compound, symmetry, case, method, remark, result
"substrate-free HfO2 film 6 cation layers thick, cut parallel to the (110) plane of the tetragonal P42/nmc crystal", -, "indexed with a = 3.6 Å, b = 3.6 Å, c = 5.2 Å, slab cell relaxed in plane at fixed symmetry, per-area values normalized to the as-cut area, no adsorbates", LDA on r2SCAN+rVV10 geometries, not checked against measurements; keeps its phase only while its symmetry is held, surface energy γ (mean of both faces) 2.07 J/m^2; E − E(bulk monoclinic P21/c) 673.6 meV per cation; magnitude of the vacuum-level offset between the two faces 0.00 eV
substrate-free (001) film of beta-Ga2O3 (C2/m) made up of 6 cationic layers, -, "indexed on a 12.2 × 3.0 × 5.8 Å cell, 2×1 cell, with 1 × (3 O replaced by 2 N) on each face per 37 Å² cell", r2SCAN on r2SCAN+rVV10 geometries, not checked against measurements, "surface energy γ (mean of both faces, relative to the crystal and free NH3 and H2O at 0 K) 2.98 J/m^2; energy relative to the bulk β (C2/m) phase and free NH3 and H2O at 0 K 578.3 meV per cation; ΔE per 3 O → 2 N substitution (vs. bare film, NH3 in, H2O out, negative if favorable) 3.188 eV; magnitude of the vacuum-level offset between the two faces 0.00 eV"
10-cation-layer free-standing (11-20) slab of hexagonal wurtzite ZnO (P63mc), -, 1 × (2 N replacing 3 O) per surface in a 29 Å² cell, LDA on r2SCAN+rVV10 geometries, not checked against measurements, "surface energy γ (mean of both faces, relative to the crystal and free NH3 and H2O at 0 K) 3.62 J/m^2; energy relative to the bulk wurtzite (P63mc) phase and free NH3 and H2O at 0 K 657.9 meV per cation; ΔE per 3 O → 2 N substitution (vs. bare film, NH3 in, H2O out, negative if favorable) 4.366 eV; magnitude of the vacuum-level offset between the two faces 0.01 eV"
"a free-standing (01-12) film of 7 cation layers cut from α (corundum, R-3c) Al2O3", -, "indexed on a 4.8 × 4.8 × 13.0 Å cell, bare", r2SCAN+rVV10, not checked against measurements, "surface energy γ (mean of both faces) 2.60 J/m^2; energy relative to the bulk α (corundum, R-3c) phase 563.4 meV per cation; magnitude of the vacuum-level offset between the two faces 1.88 eV"
Mo3Al, Pm-3n, "(110) surface, outer planes as cut: Mo2/Mo2/Mo2/Al2 at depths of 0.0/0.9/1.8/2.6 Å", RPBE//rev-vdW-DF2, not checked against measurements, surface energy γ (at mid-range chemical potentials) 3.14 J/m^2
"substrate-free ZrO2 film 6 cation layers thick, cut parallel to the (110) plane of the tetragonal P42/nmc crystal", -, "2×1 slab supercell, both faces clean, symmetry constraints on, (hkl) in the 3.6 × 3.6 × 5.2 Å setting", r2SCAN on r2SCAN+rVV10 geometries, not checked against measurements; keeps its phase only while its symmetry is held, surface energy γ (mean of both faces) 1.77 J/m^2; E − E(bulk monoclinic P21/c) 566.0 meV per cation; magnitude of the vacuum-level offset between the two faces 0.00 eV
unsupported (111) nanosheet comprising 5 cationic layers of orthorhombic Pca21-Hf0.5Zr0.5O2, -, "[001] polar axis, Hf and Zr on alternating atomic planes, adsorption of 4 H2O per face plus transfer of 1 H⁺ from the positive to the negative face in each 45 Å² cell", LDA on r2SCAN+rVV10 geometries, not checked against measurements, "surface energy γ (mean of both faces, relative to the crystal and free H2O at 0 K) -0.73 J/m^2; formation energy relative to monoclinic P21/c bulk and gas-phase H2O at 0 K -164.6 meV per cation; energy of the parent bulk crystal relative to the bulk monoclinic (P21/c) phase 43.3 meV per cation; reaction energy ΔE_rxn for H2O uptake (per cell, bare-film reference, negative if downhill) -13.169 eV"
I41/amd TiO2 (anatase) as a freestanding (101) slab 4 cation layers thick, -, "(2×1) cell, 1 H2O(ads)/39 Å² on each side", r2SCAN+rVV10, this method missed its lab check, "surface energy γ (mean of both faces, relative to the crystal and free H2O at 0 K) 0.41 J/m^2; average adsorption energy E_ads per H2O molecule, referenced to the clean slab (negative if favourable) -1.036 eV"